First-principles data

Formula  Case  Theory  Remark  Result
amorphous SiO2 surface with an OH density of 4.1 nm⁻²  etch step (*O)3SiF + HCl(g) → (*O)2SiClF + *OH (HCl breaking the Si-O back bond), four-coordinate silicon site, initial bond distances 1.58 Å to fluorine and 1.60, 1.61 and 1.63 Å to oxygen, 1.45 nm² cell  RPBE//r2SCAN+rVV10  r2SCAN+rVV10 missed its lab check on barriers; one patch of a glass that a learned potential made; one site of one small amorphous model; the reference surface relaxed to a lower form; the surface is metastable, as it has a lower form  intrinsic barrier from the adsorbed state 1.41 eV; transition-state energy relative to the separated reactants 1.41 eV; activation barrier in the reverse direction 2.04 eV
clean silicon (111) surface with a 2×2 array of adatoms  reaction SiH2Cl2(g) → SiH2Cl* + Cl* (dissociative adsorption; SiH2Cl goes to the Si rest atom and Cl to the Si adatom) at an adatom and the nearest rest atom (bare Si and bare Si), 1.54 nm² supercell  HSE06-D3(BJ)//r2SCAN+rVV10  r2SCAN+rVV10 missed its lab check on barriers  forward reaction barrier from the adsorbed state 0.26 eV; transition-state energy relative to the separated reactants -0.26 eV; ΔE‡_rev 2.14 eV; max(E_j − E_i) over all states i and later states j of the reaction path 0.26 eV